{"compound": "bare Ru(0001) surface", "system": "reaction C2H5O* + H2 → EtOH + H* at a full inhibitor layer of ethanol (bound by EtOH → C2H5O* + ½ H2; 5.7 per nm²), cell footprint 1.57 nm²", "method": "r²SCAN+rVV10", "remark": "this method missed its lab check on layers' densities and losses; a barrierless path may exist; a higher saddle may lie on the way", "transition-state energy (relative to the separated reactants) [eV]": -0.02, "largest barrier from a minimum on the path itself [eV]": 1.16}
{"compound": "MoOI3(ads) on Mo(321)", "method": "r²SCAN+rVV10//rev-vdW-DF2", "remark": "the same calculation in rev-vdW-DF2 missed its lab check; a pose with a barely broken bond is lower; some starts fell apart, so it may be short-lived", "adsorption energy (negative if bound) [eV]": -8.11, "formation energy (against Mo(s), HI(g), H2O(g) and H2(g)) [eV]": -8.94}
{"compound": "H-passivated Al0.25Ga0.75N(0001), except at the reaction site", "system": "reaction NH2* + H* → NH3(g) (recombinative desorption) at two neighbouring top atoms (Ga-NH2 and Ga-H), three-quarters of the surface atoms H-terminated, A = 1.04 nm² per cell", "method": "rev-vdW-DF2//r²SCAN+rVV10", "remark": "not checked against measurements; one random arrangement of the alloy; the surface rearranged as it relaxed", "reaction energy (to the separated products) [eV]": 2.69, "reaction energy (to the adsorbed products, before desorption) [eV]": 0.89, "desorption energy of the gaseous product [eV]": 1.79}
{"compound": "Al(CH3)Cl2 adsorbed on Ni(111)", "method": "detailed balance with unit sticking on rev-vdW-DF2", "remark": "this method missed its lab check on binding energies; a bond is so stretched that an adsorbate may be little more than its pieces; some starts fell apart, so it may be short-lived", "log10 of the desorption rate constant in s⁻¹ (200 °C)": -1.7, "log10 of the desorption rate constant in s⁻¹ (300 °C)": 1.5, "log10 of the desorption rate constant in s⁻¹ (400 °C)": 3.7}
{"compound": "(10-11)-oriented, silicon-terminated hexagonal MoSi2 with an atomic phosphorus overlayer", "system": "1.07 nm² of surface per periodic cell", "method": "RPBE//rev-vdW-DF2", "remark": "not checked against measurements; the surface itself rearranges", "mean formation energy per adsorbate (7.5 per nm², against PH3(g) and H2(g)) [eV]": -0.45, "mean formation energy per adsorbate (9.4 per nm², against PH3(g) and H2(g)) [eV]": -0.34, "mean formation energy per adsorbate (11.2 per nm², against PH3(g) and H2(g)) [eV]": -0.23, "mean formation energy per adsorbate (13.1 per nm², against PH3(g) and H2(g)) [eV]": -0.12, "mean formation energy per adsorbate (15.0 per nm², against PH3(g) and H2(g)) [eV]": -0.01}
{"compound": "missing Ta atom in amorphous Cu50Ta50", "system": "average over sites", "method": "DFT (r2SCAN)", "remark": "not checked against measurements; a learned potential made the glass; only 2 sites gave a value; sites were chosen for an easy hop of the host's atom", "formation energy (against bulk Ta) [eV]": 2.33}
{"compound": "gas-phase conversion of TaF5 to Ta(SiHCl2)F4 via silylation by SiH2Cl2 with release of HF", "method": "ωB97M-V//ωB97X-D3(BJ)", "Eckart tunneling factor at the highest transition state (100 °C)": 0.96, "Eckart tunneling factor at the highest transition state (200 °C)": 0.96, "Eckart tunneling factor at the highest transition state (300 °C)": 0.97, "Eckart tunneling factor at the highest transition state (400 °C)": 0.97}
{"compound": "amorphous InGaZnO4", "system": "O atom (bonded to 1 In and 2 Zn; 3.00 Å from the defect) at interstitial H (charge +1; as a hydroxyl; nearest metals Zn at 2.5 Å, Ga at 2.5 Å, In at 2.6 Å, In at 3.4 Å and In at 3.4 Å)", "method": "LAK on r²SCAN geometries", "remark": "such values missed their lab check; a learned potential made the glass", "quadrupole coupling C_Q of ¹⁷O [MHz]": 4.23}
{"compound": "the aqueous cleavage of the Si-Cl bond of Si(SiH3)3-Cl (a cluster model of silicon after a halogen's etch) by F⁻", "system": "4 further explicit waters, etchant at 1 mol/L, associative path", "method": "ωB97M-V/SMD//B3LYP-D4", "remark": "this method missed its lab check; rough, as its top isn't a saddle", "Gibbs energy barrier at 25 °C (largest rise from the reactants or any minimum reached first) [kJ/mol]": 44.7, "log10 of the Eyring rate per bond in s⁻¹ (25 °C, 1 mol/L of etchant)": 5.0}
{"compound": "MgO", "space_group": "Fm-3m", "system": "As_O center, q = +1, 2 unpaired spins", "method": "DFT (r2SCAN)", "distance from As to Mg (the 6 nearest Mg) [Å]": 2.36, "stretching force constant between As and Mg (the 6 nearest Mg) [eV/Å²]": 8.7}
{"compound": "gas-phase reaction Al(CH3)BrCl → Al(CH3)Cl + Br", "method": "RPBE//PBE0-D3(BJ)", "remark": "not checked against measurements", "reaction enthalpy at 298 K [kJ/mol]": 385.8}
{"compound": "gas-phase reaction Al(CH2CHCH2)Cl2 → Al(CH2CHCH2)Cl + Cl", "method": "r²SCAN+rVV10//PBE0-D3(BJ)", "remark": "not checked against measurements", "reaction enthalpy at 298 K [kJ/mol]": 460.9}
{"compound": "gas-phase dissociative electron attachment e⁻ + BMe2(NMe2) → BMe2 + NMe2⁻", "method": "B2GP-PLYP-D3(BJ)//ωB97X-D3(BJ)", "remark": "not checked against measurements", "thermochemical threshold energy at 0 K [eV]": 4.76}
{"compound": "Cu2O(100) with 5.6 bridging OH per nm² (a model of copper's native oxide)", "system": "reaction [C6H6N]* + HfCl4 → Cl* + [C6H6N]HfCl3 at a full inhibitor layer of aniline (bound by aniline + OH* → C6H6N* + H2O; 4.2 per nm²), 1.43 nm² cell, gas at 10 Pa", "method": "transition-state theory on r²SCAN+rVV10", "remark": "not checked against measurements; from a constrained structure, not a true saddle; with estimated vibrations", "Arrhenius activation energy of the reaction from the adsorbed state (250 °C) [eV]": 1.35, "log10 of the prefactor of the reaction from the adsorbed state in s⁻¹ (250 °C)": 12.5, "log10 of the rate constant of the reaction from the adsorbed state in s⁻¹ (250 °C)": -0.5, "log10 of the reaction probability per collision (250 °C)": -13.2}
{"compound": "SiO2 on Si0.5Ge0.5(001) strained to Si", "system": "Si dangling bond (backed by two Si and one Ge) (charge 0; spin moment 1 μB; 0.8 Å into the Si0.5Ge0.5 from the interface; nearest its centre are Si at 0.0 Å, Si at 2.4 Å and Ge at 2.4 Å) in a stack", "method": "PBEsol on HSE06 geometries", "remark": "atoms' shifts narrowly missed their lab check; one small model of the interface; the alloy is an ordered stand-in", "initial-state Si 2p binding-energy shift caused by the defect (one atom 4.0 Å from the defect's centre) [eV]": -0.02, "initial-state O 1s binding-energy shift caused by the defect (one atom 4.1 Å from the defect's centre) [eV]": -0.03, "initial-state Si 2p binding-energy shift caused by the defect (mean over 2 atoms 4.1 Å from the defect's centre) [eV]": -0.01, "initial-state Si 2p binding-energy shift caused by the defect (one atom 4.2 Å from the defect's centre) [eV]": -0.02}
{"compound": "gaseous Cu(NEtMe)⁺", "system": "doublet, cation of: (ethylmethylamido)copper", "method": "ωB97X-D3(BJ)", "Hirshfeld charge on the Cu atom [e]": 0.63, "Hirshfeld charge on the ethylmethylamido ligand [e]": 0.37, "Hirshfeld spin population on the Cu atom": 0.07, "Hirshfeld spin population on the ethylmethylamido ligand": 0.93}